Relaxed structures from a DFT study of B on Ga's site at the As core of the 90° Shockley partial in GaAs (F-43m)

They can include metastable forms and reference structures, such as a clean host or a free molecule. Learned potentials proposed many of the starting structures, and made any amorphous part.

The defect in the dipole's cell (As288BGa287, charge -2), relaxed in r2SCAN:
576
Lattice="19.6274 -19.6999 0.0151 21.968 19.6999 -0.0305 0 0 16.0337" pbc="T T T"
As 20.431 -16.83 0.031
Ga 22.719 -16.003 0.023
As 15.679 -13.54 0.028
As 22.62 -13.545 0.014
Ga 17.997 -12.714 0.024
As 10.984 -10.264 0.032
As 17.973 -10.25 0.014
Ga 13.316 -9.42 0.008
Ga 20.293 -9.431 0.006
As 20.335 -6.971 0
Ga 8.598 -6.12 0.025
Ga 15.706 -6.137 0.003
As 8.507 -3.662 0.026
As 36.176 -3.729 0.033
Ga 31.656 -2.987 0.043
Ga 3.808 -2.871 0.028
Ga 18.201 -2.866 -0.005
As 18.532 -0.42 -0.005
As 38.152 -0.427 0.01
Ga 1.118 0.409 0.042
As 35.434 2.81 0.028
As 21.143 2.873 -0.01
Ga 23.48 3.7 -0.014
Ga 37.736 3.693 0.017
Ga 16.644 3.76 -0.005
As 30.606 6.086 0.024
As 16.711 6.195 -0.001
As 23.588 6.157 -0.007
Ga 32.947 6.938 0.018
Ga 19.004 7.003 -0.007
Ga 25.925 6.957 -0.002
As 19.019 9.449 0
As 25.953 9.423 0
Ga 14.427 10.229 0.015
Ga 21.32 10.269 -0.006
Ga 28.278 10.251 0.013
As 21.276 12.721 -0.003
As 28.249 12.718 0.002
Ga 16.658 13.528 0.004
Ga 23.581 13.539 -0.004
As 23.472 15.994 -0.006
Ga 18.813 16.819 0.004
As 3.46 -0.419 0.092
Ga 35.788 0.33 0.086
Ga 7.914 0.396 0.065
Ga 30.601 3.591 0.06
As 14.389 12.661 0.052
Ga 13.888 0.627 0.268
As 32.231 -0.705 0.433
Ga 11.646 0.614 1.306
Ga 12.181 -6.051 1.949
As 12.245 -3.568 1.856
Ga 28.452 -2.936 1.882
As 28.748 -0.488 1.931
Ga 24.324 0.418 1.928
As 10.973 2.936 1.897
Ga 8.706 7.02 1.942
As 16.977 -16.827 2.04
Ga 19.275 -15.995 2.035
As 19.17 -13.538 2.025
As 26.049 -13.503 1.988
Ga 14.471 -12.753 2.034
Ga 21.473 -12.719 2.017
As 14.471 -10.265 2.019
As 21.438 -10.263 2.009
As 28.307 -10.249 1.978
Ga 30.606 -9.455 1.973
Ga 9.821 -9.397 2.037
Ga 16.804 -9.432 2.02
Ga 23.737 -9.435 2.004
As 16.847 -6.961 2.019
As 23.763 -6.985 1.998
As 30.585 -7.022 1.952
As 9.831 -6.901 2.024
Ga 26.067 -6.178 1.986
Ga 19.186 -6.148 2.006
As 5.026 -3.674 2.04
As 19.334 -3.689 2.002
As 26.154 -3.728 1.979
Ga 21.685 -2.859 1.971
Ga 14.689 -2.805 1.979
Ga 35.044 -2.823 2.025
As 21.969 -0.409 1.977
Ga 17.499 0.417 2.025
Ga 39.284 0.412 2.004
As 4.241 2.87 2.011
As 17.718 2.875 1.999
As 24.645 2.863 1.977
Ga 34.18 3.531 2.045
Ga 27.035 3.622 1.969
Ga 20.022 3.704 1.997
Ga 6.494 3.755 1.966
Ga 13.214 3.83 1.967
As 27.102 6.106 1.988
As 34.109 6.051 2.016
As 13.271 6.249 1.996
As 20.129 6.16 1.998
Ga 29.448 6.925 2.035
Ga 15.575 7 2.003
Ga 22.44 6.986 1.997
As 15.577 9.434 2.014
As 22.473 9.445 2.001
As 29.468 9.419 2.016
Ga 17.865 10.264 2.003
Ga 24.791 10.263 2.002
As 17.819 12.709 2.003
As 24.761 12.726 2.004
Ga 20.107 13.534 2.001
Ga 27.08 13.564 2.009
As 19.994 15.981 1.997
Ga 22.276 16.813 1.996
As 21.977 19.271 2.001
Ga 32.869 -6.213 2.073
As 32.791 -3.79 2.083
Ga 7.346 -2.795 2.074
As 15.209 -0.393 2.058
As 34.635 -0.429 2.084
Ga 4.657 0.421 2.079
As 31.729 2.724 2.092
As 7.04 -0.339 2.211
Ga 31.059 0.317 2.261
As 11.757 -0.358 3.635
As 29.453 -3.897 3.919
Ga 11.196 -2.749 3.918
Ga 27.645 0.374 3.899
Ga 35.953 0.382 3.917
Ga 9.861 3.809 3.926
As 9.849 6.241 3.938
As 20.439 -16.828 4.039
Ga 22.729 -16 4.034
As 15.691 -13.536 4.033
As 22.62 -13.547 4.021
Ga 18.006 -12.714 4.027
Ga 24.91 -12.722 4.008
As 10.985 -10.268 4.035
As 17.976 -10.254 4.02
As 24.866 -10.275 4.004
Ga 27.16 -9.471 3.988
Ga 13.307 -9.39 4.013
Ga 20.292 -9.438 4.013
As 20.329 -6.981 4.008
As 27.16 -7.041 3.99
As 13.328 -6.898 3.988
Ga 29.465 -6.303 3.978
Ga 22.641 -6.154 4
Ga 15.685 -6.107 4.021
Ga 8.675 -6.006 4.035
As 22.763 -3.7 3.993
As 36.203 -3.732 4.002
As 15.79 -3.64 4.026
As 8.703 -3.496 4.04
Ga 3.781 -2.882 4.033
Ga 25.077 -2.879 3.983
Ga 18.177 -2.847 4.005
As 3.454 -0.424 4.033
As 25.338 -0.429 3.97
As 38.276 -0.428 4.048
Ga 1.134 0.414 4.021
Ga 14.054 0.404 4.046
Ga 20.864 0.421 4.012
As 28.162 2.802 4.009
As 35.459 2.832 4.044
As 14.286 2.88 3.956
As 21.159 2.872 3.995
As 7.578 3.001 3.995
Ga 16.582 3.693 3.997
Ga 23.496 3.698 3.985
Ga 37.757 3.703 4.012
As 16.681 6.148 4.005
As 23.601 6.161 3.994
Ga 32.949 6.933 4.015
Ga 12.134 7.047 3.99
Ga 18.981 6.974 4.001
Ga 25.94 6.967 3.99
As 19.006 9.426 4.003
As 25.976 9.442 3.999
As 12.119 9.477 3.985
Ga 14.429 10.237 4.015
Ga 21.307 10.255 4.005
Ga 28.307 10.291 4.011
As 14.405 12.666 4.035
As 21.266 12.709 4.007
As 28.309 12.778 4.006
Ga 16.675 13.529 4.01
Ga 23.57 13.528 4.007
As 23.452 15.982 4.005
Ga 18.845 16.817 4.007
Ga 31.681 -3.035 4.136
As 18.518 -0.403 4.069
Ga 30.599 3.566 4.09
As 30.608 6.069 4.059
Ga 8.075 0.611 4.297
As 31.22 -0.632 4.63
Ga 10.314 0.605 5.331
As 28.909 -0.615 5.734
Ga 28.446 -3.007 5.943
As 34.877 -0.451 5.94
As 10.944 2.93 5.907
Ga 19.279 -15.996 6.049
As 19.169 -13.538 6.036
As 26.047 -13.502 6.027
Ga 14.511 -12.705 6.032
Ga 21.474 -12.721 6.028
As 21.435 -10.265 6.02
As 28.31 -10.252 5.992
As 14.487 -10.234 6.016
Ga 30.609 -9.457 6.014
Ga 9.821 -9.399 6.036
Ga 16.817 -9.423 6.022
Ga 23.736 -9.44 6.007
As 16.855 -6.962 6.013
As 23.759 -6.991 6.005
As 30.601 -7.029 6.012
As 9.831 -6.905 6.036
Ga 19.188 -6.151 6.012
Ga 26.066 -6.196 5.995
Ga 12.178 -6.053 6.013
As 26.144 -3.752 5.99
As 5 -3.704 6.028
As 19.318 -3.696 6.004
As 12.236 -3.564 6.009
Ga 21.652 -2.864 6
Ga 35.084 -2.914 6.012
Ga 7.307 -2.814 6.024
As 21.971 -0.417 6.008
Ga 24.287 0.433 5.983
Ga 39.366 0.426 6.031
As 4.236 2.875 6.027
As 17.698 2.869 6.005
As 24.626 2.877 5.997
Ga 13.231 3.735 5.966
Ga 20.018 3.691 5.997
Ga 26.994 3.681 5.985
Ga 34.263 3.682 6.042
Ga 6.5 3.756 6.025
As 27.087 6.145 6.007
As 34.159 6.15 6.026
As 13.251 6.188 5.983
As 20.125 6.152 6.003
Ga 8.71 7.01 5.96
Ga 15.552 6.981 6.005
Ga 22.44 6.975 5.999
Ga 29.436 6.951 6.036
As 15.564 9.423 6.018
As 22.47 9.433 6.006
As 29.463 9.435 6.021
Ga 17.86 10.244 6.006
Ga 24.79 10.243 6.007
As 17.825 12.688 6.005
As 24.753 12.705 6.008
Ga 20.111 13.529 6.015
Ga 27.067 13.541 6.005
As 19.999 15.98 6.016
Ga 22.286 16.817 6.018
As 22.061 19.283 6.037
As 16.978 -16.824 6.055
Ga 32.899 -6.258 6.061
As 32.86 -3.83 6.105
Ga 14.652 -2.778 6.056
As 6.757 -0.402 6.103
Ga 4.476 0.41 6.073
Ga 17.323 0.423 6.066
As 31.932 2.804 6.117
As 14.931 -0.326 6.196
Ga 32.614 0.414 6.345
As 10.204 -0.386 7.639
Ga 27.881 0.393 7.842
Ga 10.819 -2.774 7.917
As 25.482 -0.422 7.918
Ga 35.93 0.371 7.945
Ga 9.875 3.777 7.927
Ga 22.729 -15.997 8.045
As 15.682 -13.534 8.044
As 22.629 -13.538 8.033
Ga 18.002 -12.713 8.041
Ga 24.909 -12.677 8.019
As 10.983 -10.255 8.047
As 17.971 -10.25 8.032
As 24.881 -10.234 8.013
Ga 13.316 -9.417 8.024
Ga 20.29 -9.434 8.025
Ga 27.183 -9.43 7.996
As 20.326 -6.975 8.021
As 27.204 -6.986 8.001
As 13.358 -6.942 7.997
Ga 22.643 -6.152 8.011
Ga 29.507 -6.183 8.016
Ga 8.598 -6.119 8.041
Ga 15.707 -6.137 8.021
As 36.2 -3.778 8.022
As 8.507 -3.661 8.043
As 15.841 -3.68 8.015
As 22.769 -3.693 8.006
As 29.551 -3.734 8.032
Ga 18.204 -2.866 8.02
Ga 25.089 -2.863 7.984
As 18.529 -0.42 8.014
As 38.242 -0.433 8.019
Ga 20.848 0.423 7.994
As 28.195 2.833 7.967
As 35.451 2.819 8.045
As 7.633 2.88 8.006
As 21.145 2.873 8.007
As 14.36 3.01 8
Ga 23.482 3.703 8.001
Ga 37.76 3.703 8.033
Ga 16.643 3.761 8.007
As 30.61 6.085 8.038
As 9.842 6.212 7.958
As 16.71 6.197 8.009
As 23.587 6.159 8.01
Ga 12.134 7.007 7.989
Ga 19.004 7.002 8.008
Ga 25.926 6.951 8.021
Ga 32.944 6.951 8.025
As 12.121 9.441 8.001
As 19.018 9.449 8.014
As 25.954 9.419 8.02
Ga 14.424 10.224 8.027
Ga 21.32 10.264 8.013
Ga 28.278 10.251 8.026
As 21.279 12.716 8.019
As 28.249 12.718 8.017
Ga 16.678 13.485 8.01
Ga 23.585 13.534 8.017
As 23.476 15.989 8.019
Ga 18.832 16.8 8.022
As 20.443 -16.827 8.056
Ga 3.813 -2.873 8.051
As 3.486 -0.419 8.132
Ga 1.158 0.416 8.098
Ga 7.914 0.397 8.083
Ga 30.61 3.589 8.073
As 14.393 12.658 8.061
Ga 31.869 -3.008 8.173
Ga 13.888 0.627 8.283
As 32.433 -0.623 8.654
Ga 11.646 0.613 9.321
As 34.682 -0.601 9.812
As 12.245 -3.567 9.873
As 28.748 -0.488 9.914
Ga 24.317 0.423 9.931
As 10.973 2.935 9.912
As 19.172 -13.535 10.043
As 26.049 -13.503 10.008
Ga 14.471 -12.752 10.048
Ga 21.476 -12.716 10.034
As 14.468 -10.264 10.036
As 21.44 -10.26 10.026
As 28.305 -10.252 9.998
Ga 30.603 -9.467 10.021
Ga 16.803 -9.433 10.039
Ga 23.741 -9.431 10.019
As 16.846 -6.962 10.04
As 23.769 -6.981 10.014
As 30.58 -7.033 10.035
As 9.831 -6.9 10.041
Ga 26.074 -6.172 10.002
Ga 12.18 -6.05 9.966
Ga 19.184 -6.149 10.029
As 19.329 -3.689 10.036
As 26.164 -3.72 9.991
Ga 35.067 -3.018 10.047
Ga 21.678 -2.858 10.024
Ga 14.688 -2.804 9.996
As 21.964 -0.408 9.994
Ga 17.498 0.418 10.043
Ga 39.27 0.421 10.043
As 4.246 2.87 10.034
As 17.717 2.877 10.014
As 24.642 2.866 9.995
Ga 27.034 3.614 10.02
Ga 34.152 3.553 10.039
Ga 20.021 3.705 10.013
Ga 6.497 3.755 9.986
Ga 13.214 3.829 9.98
As 27.101 6.1 10.021
As 34.101 6.063 10.023
As 13.271 6.247 10.008
As 20.127 6.162 10.015
Ga 29.444 6.93 10.047
Ga 8.706 7.017 9.96
Ga 15.576 6.995 10.016
Ga 22.44 6.985 10.016
As 15.578 9.428 10.026
As 22.472 9.443 10.02
As 29.466 9.422 10.029
Ga 17.867 10.255 10.022
Ga 24.792 10.261 10.022
As 17.821 12.701 10.029
As 24.763 12.723 10.024
Ga 20.11 13.528 10.023
Ga 27.082 13.561 10.028
As 19.994 15.978 10.025
Ga 22.277 16.812 10.02
As 21.965 19.271 10.037
As 16.986 -16.821 10.06
Ga 19.287 -15.99 10.057
Ga 9.819 -9.394 10.054
Ga 32.881 -6.295 10.109
As 5.029 -3.677 10.061
Ga 28.467 -2.94 10.072
Ga 7.349 -2.796 10.093
As 15.21 -0.392 10.074
Ga 4.671 0.421 10.114
As 31.703 2.736 10.131
As 32.806 -3.875 10.219
As 7.051 -0.34 10.236
Ga 31.009 0.337 10.382
As 11.758 -0.359 11.651
Ga 11.195 -2.749 11.935
Ga 27.653 0.297 11.941
Ga 9.862 3.803 11.943
As 15.676 -13.547 12.049
As 22.619 -13.546 12.039
Ga 17.998 -12.721 12.045
Ga 24.908 -12.722 12.028
As 17.975 -10.259 12.037
As 24.864 -10.275 12.021
Ga 27.158 -9.48 12.008
Ga 13.305 -9.391 12.031
Ga 20.294 -9.438 12.031
As 20.336 -6.98 12.027
As 27.151 -7.049 12.006
As 13.327 -6.899 12.006
Ga 15.683 -6.107 12.04
Ga 22.651 -6.148 12.02
As 22.811 -3.697 12.029
As 15.784 -3.639 12.047
Ga 25.142 -2.877 12.025
Ga 18.17 -2.846 12.03
As 25.326 -0.426 11.971
As 38.067 -0.43 11.986
Ga 20.867 0.424 12.032
Ga 35.669 0.395 12.002
As 35.414 2.849 12.034
As 14.286 2.878 11.97
As 21.155 2.875 12.013
As 7.58 2.996 12.014
Ga 16.582 3.693 12.013
Ga 23.493 3.697 12.005
Ga 37.749 3.689 12.022
As 16.681 6.148 12.021
As 9.849 6.233 11.954
As 23.601 6.159 12.013
Ga 32.942 6.933 12.035
Ga 12.137 7.025 12.009
Ga 18.98 6.974 12.02
Ga 25.939 6.967 12.015
As 12.127 9.449 12.011
As 19.005 9.428 12.026
As 25.976 9.441 12.02
Ga 14.438 10.203 12.039
Ga 21.307 10.254 12.024
Ga 28.306 10.289 12.029
As 21.265 12.709 12.029
As 28.31 12.776 12.024
Ga 16.673 13.506 12.041
Ga 23.569 13.528 12.025
As 23.452 15.983 12.026
Ga 18.826 16.819 12.022
As 20.441 -16.828 12.06
Ga 22.731 -15.999 12.054
As 10.983 -10.268 12.051
Ga 29.436 -6.278 12.051
Ga 8.676 -6.007 12.053
As 36.2 -3.746 12.074
As 8.704 -3.499 12.058
Ga 3.782 -2.882 12.052
As 3.445 -0.426 12.056
As 18.519 -0.401 12.087
Ga 1.119 0.412 12.051
Ga 14.055 0.403 12.062
As 28.166 2.748 12.056
Ga 30.575 3.596 12.124
As 30.595 6.087 12.075
As 14.414 12.624 12.072
As 29.343 -3.848 12.205
Ga 31.629 -3.066 12.232
Ga 8.083 0.608 12.319
As 31.08 -0.688 12.66
Ga 10.318 0.603 13.352
As 28.776 -0.923 13.776
B 28.434 -3.051 13.942
As 10.947 2.928 13.925
As 26.044 -13.508 14.044
Ga 21.473 -12.715 14.044
As 21.446 -10.252 14.036
As 28.305 -10.267 14.01
As 14.486 -10.238 14.032
Ga 30.607 -9.488 14.032
Ga 16.817 -9.424 14.039
Ga 23.751 -9.415 14.023
As 30.594 -7.069 14.034
As 16.858 -6.963 14.029
As 23.797 -6.953 14.019
Ga 12.177 -6.054 14.031
Ga 19.192 -6.15 14.028
Ga 26.114 -6.134 14.009
As 5.002 -3.706 14.045
As 19.328 -3.695 14.02
As 26.395 -3.663 13.988
As 12.233 -3.564 14.027
Ga 21.667 -2.865 14.015
Ga 7.308 -2.815 14.041
As 21.978 -0.416 14.025
As 34.693 -0.446 14.04
Ga 24.298 0.43 14.004
Ga 39.214 0.41 14.019
As 4.237 2.872 14.044
As 17.696 2.871 14.023
As 24.624 2.874 14.016
Ga 13.235 3.726 13.985
Ga 20.015 3.692 14.015
Ga 26.995 3.664 14.012
Ga 6.5 3.752 14.042
As 27.088 6.133 14.026
As 34.154 6.142 14.04
As 13.257 6.175 14.002
As 20.124 6.152 14.021
Ga 8.708 6.999 13.975
Ga 15.556 6.973 14.027
Ga 22.439 6.974 14.018
As 15.571 9.413 14.046
As 22.47 9.432 14.024
As 29.461 9.438 14.041
Ga 17.86 10.249 14.031
Ga 24.789 10.246 14.024
As 17.818 12.697 14.043
As 24.753 12.707 14.024
Ga 20.103 13.54 14.03
Ga 27.068 13.539 14.022
As 19.987 15.994 14.033
Ga 22.273 16.824 14.028
As 21.959 19.283 14.02
As 16.956 -16.826 14.064
Ga 19.267 -16 14.059
As 19.165 -13.539 14.052
Ga 14.506 -12.71 14.053
Ga 9.822 -9.403 14.056
As 9.832 -6.908 14.054
Ga 32.888 -6.287 14.083
As 32.841 -3.874 14.144
Ga 35.032 -2.895 14.066
Ga 14.646 -2.777 14.074
As 6.758 -0.404 14.119
Ga 4.478 0.408 14.087
Ga 17.323 0.425 14.085
As 31.896 2.834 14.118
Ga 34.234 3.673 14.074
Ga 29.431 6.955 14.061
As 14.93 -0.325 14.213
Ga 32.356 0.421 14.382
As 10.205 -0.387 15.659
As 29.357 -3.74 15.76
Ga 10.818 -2.775 15.935
As 25.485 -0.424 15.949
Ga 27.894 0.316 15.857
Ga 9.876 3.775 15.944
Ga 24.899 -12.687 16.033
As 24.866 -10.247 16.029
Ga 27.166 -9.456 16.011
As 27.168 -7.021 16.016
As 13.358 -6.944 16.013
Ga 29.44 -6.184 15.98
Ga 22.655 -6.146 16.021
As 15.838 -3.68 16.029
As 22.824 -3.691 15.995
Ga 25.167 -2.868 15.965
Ga 20.853 0.424 16.011
As 28.203 2.782 15.966
As 7.634 2.878 16.022
As 14.361 3.009 16.022
As 9.843 6.209 15.976
Ga 12.139 6.993 16.005
As 12.132 9.422 16.011
